underdense amorphous InGaZnO4 of density 5.24 g/cm³, H atom (neighbours Zn at 1.64 Å (which has 3 O); nearest O at 2.53 and 2.71 Å) with the most spin in its sphere at an O vacancy holding two H (charge +1; as two H on metals; the missing O was bonded to 2 Ga and 2 Zn; nearest metals Ga at 1.8 Å, Zn at 2.1 Å, Ga at 2.7 Å, Zn at 3.0 Å and Zn at 3.6 Å) / LAK on r2SCAN geometries (remark: a learned potential made the glass; the structure isn't a minimum in HSE06; this form is never the stable one in HSE06) / isotropic ¹H hyperfine coupling 788 MHz / principal ¹H hyperfine value (smallest in size) 786 MHz / principal ¹H hyperfine value (middle in size) 788 MHz / principal ¹H hyperfine value (largest in size) 791 MHz